Simulation summary

| compound | case | functional | remark | result |
|---|---|---|---|---|
| gaseous SbH2(NHMe) | name: dihydrido(methylamido)antimony | G0W0@ωB97X-D3(BJ)//ωB97X-D3(BJ) | not checked against measurements | E_B of occupied level 2 (numbered from the HOMO, degenerate levels grouped) 9.6 eV; E_B of occupied level 3 (numbered from the HOMO, degenerate levels grouped) 12.0 eV; E_B of occupied level 4 (numbered from the HOMO, degenerate levels grouped) 12.5 eV; E_B of occupied level 5 (numbered from the HOMO, degenerate levels grouped) 14.2 eV; E_B of occupied level 6 (numbered from the HOMO, degenerate levels grouped) 14.9 eV; E_B of occupied level 7 (numbered from the HOMO, degenerate levels grouped) 15.9 eV |
| gaseous GaCl(OH)2 | name: chlorodihydroxogallium | G0W0@ωB97X-D3(BJ)//ωB97X-D3(BJ) | not checked against measurements | E_B of occupied level 2 (numbered from the HOMO, degenerate levels grouped) 12.1 eV; E_B of occupied level 3 (numbered from the HOMO, degenerate levels grouped) 12.5 eV; E_B of occupied level 4 (numbered from the HOMO, degenerate levels grouped) 13.0 eV; E_B of occupied level 5 (numbered from the HOMO, degenerate levels grouped) 13.5 eV; E_B of occupied level 6 (numbered from the HOMO, degenerate levels grouped) 15.1 eV; E_B of occupied level 7 (numbered from the HOMO, degenerate levels grouped) 16.4 eV |
| gaseous InCl2(NEtMe) | name: dichloro(ethylmethylamido)indium | G0W0@ωB97X-D3(BJ)//ωB97X-D3(BJ) | not checked against measurements | E_B of occupied level 2 (numbered from the HOMO, degenerate levels grouped) 11.3 eV; E_B of occupied level 3 (numbered from the HOMO, degenerate levels grouped) 11.3 eV; E_B of occupied level 4 (numbered from the HOMO, degenerate levels grouped) 11.5 eV; E_B of occupied level 5 (numbered from the HOMO, degenerate levels grouped) 11.9 eV; E_B of occupied level 6 (numbered from the HOMO, degenerate levels grouped) 12.2 eV; E_B of occupied level 7 (numbered from the HOMO, degenerate levels grouped) 12.3 eV |
| gaseous AlMe2(vinyl) | name: dimethyl(vinyl)aluminium | G0W0@ωB97X-D3(BJ)//ωB97X-D3(BJ) | not checked against measurements | E_B of occupied level 2 (numbered from the HOMO, degenerate levels grouped) 10.2 eV; E_B of occupied level 3 (numbered from the HOMO, degenerate levels grouped) 12.8 eV; E_B of occupied level 4 (numbered from the HOMO, degenerate levels grouped) 13.7 eV; E_B of occupied level 5 (numbered from the HOMO, degenerate levels grouped) 14.1 eV; E_B of occupied level 6 (numbered from the HOMO, degenerate levels grouped) 15.6 eV; E_B of occupied level 7 (numbered from the HOMO, degenerate levels grouped) 18.6 eV |
| gaseous TeEtF | name: ethylfluorotellurium | G0W0@ωB97X-D3(BJ)//ωB97X-D3(BJ) | not checked against measurements | E_B of occupied level 2 (numbered from the HOMO, degenerate levels grouped) 10.9 eV; E_B of occupied level 3 (numbered from the HOMO, degenerate levels grouped) 13.2 eV; E_B of occupied level 4 (numbered from the HOMO, degenerate levels grouped) 13.7 eV; E_B of occupied level 5 (numbered from the HOMO, degenerate levels grouped) 14.4 eV; E_B of occupied level 6 (numbered from the HOMO, degenerate levels grouped) 14.5 eV; E_B of occupied level 7 (numbered from the HOMO, degenerate levels grouped) 15.4 eV |
| gaseous GaCl(PH3) | name: chloro(phosphine)gallium | G0W0@ωB97X-D3(BJ)//ωB97X-D3(BJ) | not checked against measurements | E_B of occupied level 2 (numbered from the HOMO, degenerate levels grouped) 10.5 eV; E_B of occupied level 3 (numbered from the HOMO, degenerate levels grouped) 11.0 eV; E_B of occupied level 4 (numbered from the HOMO, degenerate levels grouped) 11.4 eV; E_B of occupied level 5 (numbered from the HOMO, degenerate levels grouped) 13.9 eV; E_B of occupied level 6 (numbered from the HOMO, degenerate levels grouped) 14.1 eV; E_B of occupied level 7 (numbered from the HOMO, degenerate levels grouped) 14.2 eV |
| gaseous InF3(PMe3) | name: trifluoro(trimethylphosphine)indium | G0W0@ωB97X-D3(BJ)//ωB97X-D3(BJ) | not checked against measurements | E_B of occupied level 2 (numbered from the HOMO, degenerate levels grouped) 12.6 eV; E_B of occupied level 3 (numbered from the HOMO, degenerate levels grouped) 12.8 eV; E_B of occupied level 4 (numbered from the HOMO, degenerate levels grouped) 13.3 eV; E_B of occupied level 5 (numbered from the HOMO, degenerate levels grouped) 13.5 eV; E_B of occupied level 6 (numbered from the HOMO, degenerate levels grouped) 13.6 eV; E_B of occupied level 7 (numbered from the HOMO, degenerate levels grouped) 15.1 eV |
| gaseous SbH2(OtBu) | name: (tert-butoxo)dihydridoantimony | G0W0@ωB97X-D3(BJ)//ωB97X-D3(BJ) | not checked against measurements | E_B of occupied level 2 (numbered from the HOMO, degenerate levels grouped) 10.1 eV; E_B of occupied level 3 (numbered from the HOMO, degenerate levels grouped) 10.6 eV; E_B of occupied level 4 (numbered from the HOMO, degenerate levels grouped) 12.1 eV; E_B of occupied level 5 (numbered from the HOMO, degenerate levels grouped) 12.5 eV; E_B of occupied level 6 (numbered from the HOMO, degenerate levels grouped) 12.6 eV; E_B of occupied level 7 (numbered from the HOMO, degenerate levels grouped) 13.2 eV |
| gaseous GaF | name: gallium monofluoride | G0W0@ωB97X-D3(BJ)//ωB97X-D3(BJ) | not checked against measurements | E_B of occupied level 2 (numbered from the HOMO, degenerate levels grouped) 13.6 eV; E_B of occupied level 3 (numbered from the HOMO, degenerate levels grouped) 15.4 eV; E_B of occupied level 4 (numbered from the HOMO, degenerate levels grouped) 26.9 eV; E_B of occupied level 5 (numbered from the HOMO, degenerate levels grouped) 34.7 eV |
| gaseous BiMe3 | name: trimethylbismuth | G0W0@ωB97X-D3(BJ)//ωB97X-D3(BJ) | not checked against measurements | E_B of occupied level 2 (numbered from the HOMO, degenerate levels grouped) 10.0 eV; E_B of occupied level 3 (numbered from the HOMO, degenerate levels grouped) 13.7 eV; E_B of occupied level 4 (numbered from the HOMO, degenerate levels grouped) 14.2 eV; E_B of occupied level 5 (numbered from the HOMO, degenerate levels grouped) 17.3 eV; E_B of occupied level 6 (numbered from the HOMO, degenerate levels grouped) 21.7 eV; E_B of occupied level 7 (numbered from the HOMO, degenerate levels grouped) 22.8 eV |
| gaseous InH | name: indium monohydride | G0W0@ωB97X-D3(BJ)//ωB97X-D3(BJ) | not checked against measurements | E_B of occupied level 2 (numbered from the HOMO, degenerate levels grouped) 12.7 eV; E_B of occupied level 3 (numbered from the HOMO, degenerate levels grouped) 24.5 eV |
| gaseous SnFBr | name: bromofluorotin | G0W0@ωB97X-D3(BJ)//ωB97X-D3(BJ) | not checked against measurements | E_B of occupied level 2 (numbered from the HOMO, degenerate levels grouped) 10.9 eV; E_B of occupied level 3 (numbered from the HOMO, degenerate levels grouped) 11.0 eV; E_B of occupied level 4 (numbered from the HOMO, degenerate levels grouped) 13.4 eV; E_B of occupied level 5 (numbered from the HOMO, degenerate levels grouped) 14.0 eV; E_B of occupied level 6 (numbered from the HOMO, degenerate levels grouped) 16.6 eV; E_B of occupied level 7 (numbered from the HOMO, degenerate levels grouped) 23.8 eV |